Calculated properties

compound, space group, theory, excess of the least direct gap over the band gap by DD-r2SCANH [eV]
Cu2ZnSiTe3S, No. 8, DD-r2SCANH with spin-orbit coupling, 0.12